r²SCAN+rVV10 run on tetragonal CaCl₂ finished: average volume of calcium atoms by Bader partitioning = 13.2 Å^3, average volume of chlorine atoms by Bader partitioning = 35.4 Å^3
DFT (r2SCAN) run on Au₇Ga₃ [P6₃mc] finished: average volume of gold atoms by Bader partitioning = 20.3 Å^3, average volume of gallium atoms by Bader partitioning = 12.4 Å^3